A carbon self-interstitial (C_i) in 4H-silicon carbide (4H polytype, charge 0, spin 1, about Cs symmetry, nucleus: Si with 4 C at 1.78 to 1.89 Å, 2.64 Å from the atom with the most spin) was studied in PBEsol on HSE06 geometries, where its net spin on the atom (in its Voronoi cell) equals 0.059 electrons.
Within DFT-HSE06, an oxygen-on-nitrogen substitution complexed with a phosphorus-on-silicon substitution (O_N–P_Si) in β-silicon nitride [P63/m, #176] (charge +1, spin 1/2, on the N site with 3 Si at a mean 1.73 Å, about Cs symmetry, nucleus: Si with 4 N at 1.72 to 1.78 Å, 3.07 Å from the atom with the most spin, mean of 2 alike) (remark: this charge is never the stable one) is found to have a net spin on the atom (in its Voronoi cell) of 0.008 electrons, a net s spin on the atom (in its PAW sphere) of 0.001 electrons, a net p spin on the atom (in its PAW sphere) of 0.002 electrons and a net d spin on the atom (in its PAW sphere) of 0.002 electrons.
Within DFT-HSE06, a hydrogen interstitial defect (H_i) in hafnium silicate [I41/amd, #141] (charge 0, spin 1/2, about C2 symmetry, nucleus: Hf with 8 O at 2.11 to 2.26 Å, 4.14 Å from the atom with the most spin, mean of 2 alike) (remark: this charge is never the stable one) is found to have a net spin on the atom (in its Voronoi cell) of 0.007 electrons, a net p spin on the atom (in its PAW sphere) of 0.001 electrons and a net d spin on the atom (in its PAW sphere) of 0.006 electrons.
Iridium at a substitutional site (Ir_Si) in silicon (charge 0, spin 1/2, about C3v symmetry, nucleus: Si with 4 Si at 2.35 to 2.36 Å, 3.95 Å from the atom with the most spin, mean of 3 alike) was studied in PBEsol on HSE06 geometries, where its net spin on the atom (in its Voronoi cell) equals 0.038 electrons.
An yttrium vacancy (V_Y) in cubic yttrium oxide (charge +2, spin 3/2, on the Y site with 6 O at a mean 2.28 Å, about C2 symmetry, nucleus: Y with 6 O at 2.22 to 2.32 Å, 2.29 Å from the atom with the most spin, mean of 2 alike) was studied in DD-PBE0 on HSE06 geometries (remark: the state is in doubt; the ground state is unsure), where its net spin on the atom (in its Voronoi cell) equals -0.008 electrons.
Se on O's site in InGaZnO4 [P2/m] (Ga and Zn ordered in rows, charge +3, spin 1/2, on the O site with 1 Ga and 3 In at a mean 2.15 Å, about C1 symmetry, nucleus: Se with 1 O at 1.84 Å, 2 In at 2.50 to 2.89 Å and 1 Ga at 2.63 Å, part of the defect and with the most spin) was studied in DFT-HSE06 (remark: this charge is never the stable one), where its net spin on the atom (in its Voronoi cell) equals 0.461 electrons, its net s spin on the atom (in its PAW sphere) equals 0.029 electrons, its net p spin on the atom (in its PAW sphere) equals 0.291 electrons and its net d spin on the atom (in its PAW sphere) equals 0.006 electrons.
Within DD-PBE0 on HSE06 geometries, a vacancy of Ge next to interstitial F in zinc-blende SiGe [F-43m] (an ordered alloy, charge -1, spin 1, about Cs symmetry, nucleus: Ge with 3 Si at 2.39 to 2.42 Å, with the most spin, mean of 3 alike) is found to have a net spin on the atom (in its Voronoi cell) of 0.284 electrons.
Mg on C's site in C [Fd-3m] (charge +1, spin 3/2, about Td symmetry, nucleus: C with 4 C at 1.54 to 1.55 Å, 2.54 Å from the atom with the most spin, mean of 12 alike) was studied in r²SCAN on HSE06 geometries, where its net spin on the atom (in its Voronoi cell) equals 0.012 electrons.
Within DD-PBE0 on HSE06 geometries, La on Hf's site in monoclinic HfO2 [P21/c] (charge 0, spin 1/2, about C1 symmetry, nucleus: Hf with 7 O at 2.00 to 2.30 Å, 2.1 Å from the atom with the most spin) is found to have a net spin on the atom (in its Voronoi cell) of -0.012 electrons.
A carbon-on-silicon substitution complexed with a tin-on-silicon substitution (C_Si–Sn_Si) in alpha-quartz silica (charge +1, spin 1/2, about C1 symmetry, nucleus: Si with 4 O at 1.60 to 1.67 Å, 1.67 Å from the atom with the most spin) was studied in DFT-HSE06, where its net spin on the atom (in its Voronoi cell) equals -0.004 electrons, its net s spin on the atom (in its PAW sphere) equals -0.004 electrons, its net p spin on the atom (in its PAW sphere) equals -0.009 electrons and its net d spin on the atom (in its PAW sphere) equals 0.003 electrons.
F on O's site next to a vacancy of N in Si2N2O [Cmc21] (charge +1, spin 1/2, about C1 symmetry, nucleus: F with 1 Si at 1.66 Å, part of the defect, 3.23 Å from the atom with the most spin) was studied in r²SCAN on HSE06 geometries (remark: this charge is never the stable one), where its net spin on the atom (in its Voronoi cell) equals 0.019 electrons.
An aluminum-on-tin substitution (Al_Sn) in cassiterite (tin dioxide) (charge +1, spin 1, about C1 symmetry, nucleus: Sn with 6 O at 2.06 to 2.09 Å, 3.68 Å from the atom with the most spin) was studied in DFT-HSE06, where its net spin on the atom (in its Voronoi cell) equals -0.001 electrons, its net s spin on the atom (in its PAW sphere) equals -0.001 electrons and its net p spin on the atom (in its PAW sphere) equals -0.001 electrons.
A nitrogen-on-oxygen substitution complexed with a hydrogen interstitial defect (N_O–H_i) in β-gallium oxide (charge +1, spin 1/2, on the O site with 3 Ga at a mean 1.87 Å, about C1 symmetry, nucleus: Ga with 5 O at 1.95 to 2.11 Å and 1 N at 1.96 Å, 1.96 Å from the atom with the most spin) was studied in PBEsol on HSE06 geometries (remark: this charge is never the stable one), where its net spin on the atom (in its Voronoi cell) equals -0.003 electrons.
Within r²SCAN on HSE06 geometries, F on O's site in rutile TiO2 [P42/mnm] (charge 0, spin 1/2, about Cs symmetry, nucleus: O with 3 Ti at 1.88 to 2.02 Å, 2.02 Å from the atom with the most spin) is found to have a net spin on the atom (in its Voronoi cell) of 0.012 electrons.
Within DFT-HSE06, a carbon-on-oxygen substitution complexed with a nitrogen-on-oxygen substitution (C_O–N_O) in alpha-alumina [R-3c, #167] (charge +2, spin 1/2, about C1 symmetry, nucleus: Al with 5 O at 1.86 to 2.00 Å and 1 N at 1.96 Å, 2.86 Å from the atom with the most spin) is found to have a net spin on the atom (in its Voronoi cell) of 0.011 electrons, a net s spin on the atom (in its PAW sphere) of 0.003 electrons, a net p spin on the atom (in its PAW sphere) of 0.004 electrons and a net d spin on the atom (in its PAW sphere) of 0.002 electrons.
An oxygen vacancy complexed with an oxygen vacancy (V_O–V_O) in A-type lanthanum oxide (charge -3, spin 3/2, on the O site with 4 La at a mean 2.39 Å and the O site with 4 La at a mean 2.39 Å, about C2h symmetry, nucleus: La with 7 O at 2.37 to 2.78 Å, 3.8 Å from the atom with the most spin, mean of 2 alike) was studied in DFT-HSE06 (remark: the ground state is unsure), where its net spin on the atom (in its Voronoi cell) equals -0.066 electrons, its net s spin on the atom (in its PAW sphere) equals -0.002 electrons, its net p spin on the atom (in its PAW sphere) equals -0.004 electrons, its net d spin on the atom (in its PAW sphere) equals -0.014 electrons and its net f spin on the atom (in its PAW sphere) equals -0.007 electrons.
Cu on Zn's site next to N on O's site in wurtzite ZnO [P63mc] (charge 0, spin 1, about C1 symmetry, nucleus: Cu with 1 N at 1.82 Å and 3 O at 1.98 to 2.02 Å, part of the defect and with the most spin) was studied in DFT-HSE06, where its net spin on the atom (in its Voronoi cell) equals 0.784 electrons, its net s spin on the atom (in its PAW sphere) equals 0.008 electrons, its net p spin on the atom (in its PAW sphere) equals 0.016 electrons and its net d spin on the atom (in its PAW sphere) equals 0.742 electrons.
Within DFT-HSE06, a hydrogen interstitial defect complexed with an oxygen self-interstitial (H_i–O_i) in HZO [Pc, #7] (polar orthorhombic phase, Hf and Zr in alternate (001) planes, charge 0, spin 1/2, about C1 symmetry, nucleus: Hf with 8 O at 2.10 to 2.64 Å, 2.13 Å from the atom with the most spin) (remark: this charge is never the stable one) is found to have a net spin on the atom (in its Voronoi cell) of -0.002 electrons and a net d spin on the atom (in its PAW sphere) of -0.002 electrons.
A vacancy of P in zinc-blende GaP [F-43m] (charge +2, spin 1/2, about C3v symmetry, nucleus: Ga with 3 P at 2.31 Å, with the most spin, mean of 3 alike) was studied in r²SCAN on HSE06 geometries (remark: this charge is never the stable one), where its net spin on the atom (in its Voronoi cell) equals 0.173 electrons.